DFT results

Q: What does PET-MAD-S 1.6 (machine-learned potential) give for C6 Si5 W1 in P3m1?
A: The formation energy per atom is -0.15 eV/atom.

Q: What does vdW-DF-cx give for MgLaCuAu in R3m?
A: The formation energy per atom is -0.42 eV/atom.

Task: estimate the OFR2 result for NbRhSn in F-43m (+1.5% uniaxial strain along [111], other dimensions held).
Answer: calculated direct band gap 0.981 eV

Q: What does MACE-MPA-0 (machine-learned potential) give for La1 Sn1 Zn1 in P4/nmm?
A: The frequency of the lowest Γ-point optical mode (negative values denote imaginary frequencies) is 55.71 cm-1.

Task: estimate the DFT-r2SCAN result for Hf1 Pt1 S8 Sn2 in C2/m.
Answer: volume 22.8 Å^3/atom

Q: What does DFT-PBEsol give for YPd6Ga in P4/mmm?
A: The bulk modulus B0 is 163 GPa.

Q: What does DFT-r2SCAN give for Cd1 Nb1 Ni2 in P4/mmm (in the CdNbPt2 lattice)?
A: The frequency of the lowest Γ-point optical mode (negative values denote imaginary frequencies) is 60.55 cm-1.

Task: estimate the MACE-MPA-0 (machine-learned potential) result for LuYInGa in P4mm (remark: doubtful: it relaxed to a cell whose proportions differ from the given one's by over 8%).
Answer: volume 24.3 Å^3/atom

Q: What does HSE12 give for Br4 Cl2 K1 Na1 Te1 in C2?
A: The calculated band gap is 3.69 eV.

Q: What does DFT-r2SCAN give for As2 Ba1 Mg1 Sr1 in Cmc2_1 (at 1 GPa)?
A: The lattice constant a is 4.519 Å, the unit cell dimension b is 17.46 Å, the c lattice constant is 7.565 Å, the mass density is 4.441 g cm⁻³, the mean nearest-neighbour distance is 2.883 Å and the min. Sr–1NN distance is 3.048 Å.

Task: estimate the DFT-HSE06 result for Nb1 Ta1 V1 in Imma ([100]–[001] shear strain: +4.5%).
Answer: calculated band gap 0.00 eV

Q: What does DFT-r2SCAN give for Al1 Br5 Cl1 Rb1 in P1?
A: The calculated band gap is 2.47 eV.

Q: What does DFT-HSE06 give for NbNi2Si3 in P-4m2 (on the lattice of VNi2Si3)?
A: The frequency of the lowest Γ-point optical mode (negative values denote imaginary frequencies) is 155.7 cm-1.

Task: estimate the vdW-DF3-opt1 result for Ag1 Cu2 Pd1 in P4/mmm.
Answer: electronic DOS in a window of about ±0.2 eV centered on the Fermi energy 0.254 states/eV per atom

Task: estimate the optB88-vdW result for O1 Sc6 in P-31m (at 2 GPa).
Answer: calculated band gap 0.00 eV

Q: What does SevenNet-0 (machine-learned potential) give for Ba1 O6 Sr1 Te1 Zn1 in F-43m (remark: without LO-TO splitting)?
A: The maximum zone-center phonon frequency (no LO-TO splitting) is 675 cm-1.